First-principles data

- vacant Al site on the (110) surface of tetragonal D0_22 Al3Nb with Al termination, ideal cut, lowest-energy termination: r2SCAN + transition-state theory with r2SCAN vibrations (remark: this method missed its lab check on pure metals' adatoms) log10 of the single-defect diffusivity in the [-110] direction in cm² s⁻¹ at 300 °C -9.3, log10 of the surface mass-transport diffusivity δD (cm³/s) at 100 °C along [-110], stoichiometric crystal -39.5, log10 of the surface mass-transport diffusivity δD (cm³/s) at 300 °C along [-110], stoichiometric crystal -29.0, log10 of the surface mass-transport diffusivity δD (cm³/s) at 400 °C along [-110], stoichiometric crystal -26.1
- vacancy left by removing one Ca atom from the Ca/Si-terminated (001) surface of CrB-type CaSi, ideal cut: RPBE + transition-state theory with r2SCAN vibrations (remark: the same calculation in r2SCAN missed its lab check on pure metals' adatoms; its lowest form is Si vacancy plus Si on Ca's site; this ideal face wouldn't be stable in equilibrium) log10 of the single-defect diffusivity in the [100] direction in cm² s⁻¹ at 300 °C -14.5
- Al adatom on the Al/Hf-terminated (001) surface of CrB-type HfAl, ideal cut: RPBE + transition-state theory with r2SCAN vibrations (remark: the same calculation in r2SCAN missed its lab check on pure metals' adatoms; uses lower magnetic states in which it wasn't relaxed; this ideal face wouldn't be stable in equilibrium) log10 of the single-defect diffusivity in the [100] direction in cm² s⁻¹ at 300 °C -5.9
- Si surface vacancy on Si/Ta-terminated C40-TaSi2(11-20), ideal cut, lowest-energy termination: RPBE + transition-state theory with r2SCAN vibrations (remark: the same calculation in r2SCAN missed its lab check on pure metals' adatoms; its lowest form is Si vacancy plus Si on Ta's site plus Ta on Si's site; this ideal face wouldn't be stable in equilibrium) log10[D_d (cm²/s)] across [001] at T = 300 °C -14.4, log10 [δ_sD_s (cm³/s)] across [001], 100 °C, stoichiometric compound -44.8, log10 [δ_sD_s (cm³/s)] across [001], 300 °C, stoichiometric compound -32.2, log10 [δ_sD_s (cm³/s)] across [001], 400 °C, stoichiometric compound -28.7
- orthorhombic AlZr [Cmcm, #63], point defect Zr(i): r2SCAN + transition-state theory with r2SCAN vibrations (remark: this method missed its lab check on diffusion in compounds; its lowest form is Zr on Al's site plus Al interstitial) base-10 logarithm of the a-axis defect diffusivity in cm²/s at 300 °C -13.4
- ScSi [Cmcm], Sc on Si's site paired with one Si vacancy: RPBE + transition-state theory with r2SCAN vibrations (remark: the same calculation in r2SCAN missed its lab check on diffusion in compounds) lg D of the migrating defect in the [001] direction (c axis), D in cm² s⁻¹, 300 °C -16.7
- Rh vacancy on Si-terminated B20 RhSi(110), ideal cut, lowest-energy termination: RPBE + transition-state theory with r2SCAN vibrations (remark: the same calculation in r2SCAN missed its lab check on pure metals' adatoms; a lower path may exist) log10[D_d (cm²/s)] across [001] at T = 300 °C -17.4, log10 [δ_sD_s (cm³/s)] across [001], 100 °C, stoichiometric compound -43.4, log10 [δ_sD_s (cm³/s)] across [001], 300 °C, stoichiometric compound -31.1, log10 [δ_sD_s (cm³/s)] across [001], 400 °C, stoichiometric compound -27.7
- aluminum vacancy defect on the (100)-oriented surface of CsCl-type RuAl terminated by Al atoms, ideal cut, lowest-energy termination: RPBE + transition-state theory with r2SCAN vibrations (remark: the same calculation in r2SCAN missed its lab check on pure metals' adatoms; uses lower magnetic states in which it wasn't relaxed) log10 D_defect (cm²/s) at 300 °C -13.6, log10(δD_s / cm³ s⁻¹) at 100 °C, stoichiometric crystal -42.1, log10(δD_s / cm³ s⁻¹) at 300 °C, stoichiometric crystal -30.3, log10(δD_s / cm³ s⁻¹) at 400 °C, stoichiometric crystal -27.0
- cubic AlPd [P213, #198], point defect V(Pd): r2SCAN + transition-state theory with r2SCAN vibrations (remark: this method missed its lab check on diffusion in compounds) log10(D_defect / cm² s⁻¹) at 300 °C -18.5
- tetragonal diplatinum silicide [I4/mmm, #139], point defect V(Si): PBEsol + transition-state theory with r2SCAN vibrations (remark: the same calculation in r2SCAN missed its lab check on diffusion in compounds; a lower path may exist) lg D of the migrating defect in the [001] direction (c axis), D in cm² s⁻¹, 300 °C -33.1
- palladium vacancy defect on the (10-11)-oriented surface of Fe2P-type Pd2Si terminated by Pd atoms, ideal cut, lowest-energy termination: RPBE + transition-state theory with r2SCAN vibrations (remark: the same calculation in r2SCAN missed its lab check on pure metals' adatoms; the vibrations may not be converged with the k-points; a lower path may exist; the crystal distorts easily, so it may depend on the cell; may be far off, as the crystal is nearly unstable; the path runs obliquely to this direction) log10[D_d (cm²/s)] across [010] at T = 300 °C -13.6, log10 [δ_sD_s (cm³/s)] across [010], 100 °C, stoichiometric compound -34.2, log10 [δ_sD_s (cm³/s)] across [010], 300 °C, stoichiometric compound -25.5, log10 [δ_sD_s (cm³/s)] across [010], 400 °C, stoichiometric compound -23.1
- Al8Mo3 [C2/m], Mo vacancy, cell with β = 101°: PBEsol + transition-state theory with r2SCAN vibrations (remark: the same calculation in r2SCAN missed its lab check on diffusion in compounds; a lower path may exist) lg D of the migrating defect in the [001] direction (c axis), D in cm² s⁻¹, 300 °C -35.7
- hexagonal vanadium disilicide [P6222, #180], Si–vacancy pair on the V sublattice: PBEsol + transition-state theory with r2SCAN vibrations (remark: the same calculation in r2SCAN missed its lab check on diffusion in compounds; a lower path may exist) lg D of the migrating defect in the [001] direction (c axis), D in cm² s⁻¹, 300 °C -40.5
- vacant Al site on the (112) surface of tetragonal D0_22 Al3Hf with Al termination, top atoms shifted to the lowest form found in the cut's own cell: PBEsol + transition-state theory with r2SCAN vibrations (remark: the same calculation in r2SCAN missed its lab check on pure metals' adatoms; its lowest form is Hf vacancy plus Hf on Al's site) log10 of the single-defect diffusivity in the [11-1] direction in cm² s⁻¹ at 300 °C -17.0, log10 of the surface mass-transport diffusivity δD (cm³/s) at 100 °C along [11-1], stoichiometric crystal -46.2, log10 of the surface mass-transport diffusivity δD (cm³/s) at 300 °C along [11-1], stoichiometric crystal -32.8, log10 of the surface mass-transport diffusivity δD (cm³/s) at 400 °C along [11-1], stoichiometric crystal -29.1
- orthorhombic hafnium monosilicide [Pnma, #62], substitutional Si on the Hf sublattice paired with a single Hf vacancy: PBEsol + transition-state theory with r2SCAN vibrations (remark: the same calculation in r2SCAN missed its lab check on diffusion in compounds; a lower path may exist) base-10 logarithm of the a-axis defect diffusivity in cm²/s at 300 °C -34.8
- Ti vacancy on Si-terminated C49 TiSi2(021), ideal cut: r2SCAN + transition-state theory with r2SCAN vibrations (remark: this method missed its lab check on pure metals' adatoms; its lowest form is Si vacancy plus Ti vacancy plus Si adatom; a lower path may exist; another, rearranged cut of this plane is lower; this ideal face wouldn't be stable in equilibrium) log10[D_d (cm²/s)] across [100] at T = 300 °C -27.3, log10 [δ_sD_s (cm³/s)] across [100], 100 °C, stoichiometric compound -58.6, log10 [δ_sD_s (cm³/s)] across [100], 300 °C, stoichiometric compound -40.8, log10 [δ_sD_s (cm³/s)] across [100], 400 °C, stoichiometric compound -35.8